First-principles data

According to rSCAN, the (10-10) surface of Sc2InGaO6 (P-3m1) (5.8 Å film) (remark: doubtful: it includes the strain energy of another functional's geometry) has a γ_surf of 1.08 J m-2.